DFT results

Compound	Space group	Case	Method	Remark	Result
Ga5AlP4As2	P3m1	+1% uniaxial strain along [11-20]	r²SCAN	-	strain energy 0.832 meV/atom; axial stress under uniaxial loading (tensile positive) 1.239 GPa
SrCaLa4In2N2	I4/mmm	+2.4% strain applied along the [110] axis	CHGNet 0.3.0 (machine-learned potential)	without LO-TO splitting	highest Γ-point phonon frequency 299 1/cm